r2SCAN gives a (111) slab of zinc thioaluminate in Fd-3m, cubic a surface energy of 0.7 J/m².
r2SCAN gives a (110) slab of AgHg$_6$InSi$_4$O$_4$F$_{24}$ in P1, triclinic (remark: may be polar) a surface energy of 0.5 J/m².
r2SCAN predicts that the (100) surface of FePd2Au in I4/mmm has a surface energy of 1.7 J/m².
r2SCAN gives a (113) slab of VCr$_3$Si$_8$ in P4/mmm, tetragonal a surface energy of 2.2 J/m².
r2SCAN predicts that a (100) slab of Lu$_2$MgSe$_4$ in Fd-3m, cubic (another cut) (remark: may be polar) has a surface energy of 0.8 J/m².
r²SCAN+rVV10 gives a (42-3) slab of Zn$_2$BeIn$_4$Te$_9$ in C2, monoclinic a surface energy of 0.5 J/m².
r2SCAN gives the (312) surface of SrCe2Se4 in I-42d (remark: may be polar) a surface energy of 0.7 J/m².
r2SCAN predicts that the (001) surface of SnNbO3F in Cc has a surface energy of 0.5 J/m².
r2SCAN gives a (201) slab of SnPO$_3$Cl$_3$ in C2/m, monoclinic a surface energy of 0.1 J/m².
r2SCAN gives a (001) slab of PtBe$_2$B$_2$ in Aea2, orthorhombic (remark: may be polar) a surface energy of 1.6 J/m².
r2SCAN predicts that a (010) slab of PdTi$_2$O$_6$ in Cmmm, orthorhombic has a surface energy of 0.9 J/m².
r2SCAN predicts that the (11-1) surface of MnOs2O6 in C2/m has a surface energy of 1.2 J/m².
PBEsol gives the (112) surface of VNiGe in Pnma (no spin) a surface energy of 2.0 J/m².
r2SCAN gives a (110) slab of cadmium polonide in Pnnm, orthorhombic a surface energy of 0.2 J/m².
r²SCAN+rVV10 gives the (10-1) surface of Rb3UTe4 in P2/c a surface energy of 0.3 J/m².
r2SCAN gives the (111) surface of FrRbKAs in F-43m (remark: may be polar) a surface energy of 0.2 J/m².
r2SCAN predicts that a (101) slab of Sr$_2$ScCrAsO$_3$ in P4/nmm, tetragonal has a surface energy of 1.0 J/m².
r2SCAN gives a (001) slab of Y$_3$GeO$_7$ in C222$_1$, orthorhombic (remark: perhaps lowered by a distortion) a surface energy of 1.1 J/m².
r²SCAN+rVV10 gives a (110) slab of KTlBr$_4$ in Pnna, orthorhombic a surface energy of 0.2 J/m².
r2SCAN gives a (100) slab of L10 NiPt a surface energy of 2.2 J/m².
r2SCAN predicts that a (10-14) slab of Zn$_2$AuInO$_4$ in R-3m, rhombohedral has a surface energy of 0.9 J/m².
r2SCAN predicts that a (0001) slab of LiBi$_2$OsO$_6$ in R3, rhombohedral (remark: may be polar) has a surface energy of 0.8 J/m².
r2SCAN gives the (11-3) surface of Nb2V4O9 in Cc (remark: may be polar) a surface energy of 1.6 J/m².
r2SCAN gives a (312) slab of SnTcO$_4$ in I4$_1$md, tetragonal (remark: may be polar) a surface energy of 1.7 J/m².
r2SCAN predicts that a (113) slab of Mn$_3$Co$_4$Ge in P4/mmm, tetragonal has a surface energy of 2.2 J/m².
r2SCAN gives a (301) slab of MnRhB in Pnma, orthorhombic a surface energy of 2.1 J/m².
r2SCAN predicts that a (111) slab of Si$_3$B$_{22}$C$_4$ in Cm, monoclinic (remark: may be polar) has a surface energy of 2.6 J/m².
r2SCAN predicts that a (10-12) slab of U$_2$Ir$_3$Zn in P6$_3$/mmc, hexagonal has a surface energy of 1.7 J/m².
r²SCAN+rVV10 gives a (110) slab of AgCuZnGeTe$_4$ in I-4, tetragonal a surface energy of 0.5 J/m².
r2SCAN predicts that a (01-12) slab of Ba$_2$MgIrO$_6$ in R-3m, rhombohedral has a surface energy of 0.9 J/m².
r2SCAN gives a (21-31) slab of Ti$_2$W$_{10}$Re$_3$Mn in R-3m, rhombohedral a surface energy of 3.6 J/m².
r2SCAN predicts that a (010) slab of lead aluminate in Ama2, orthorhombic has a surface energy of 1.1 J/m².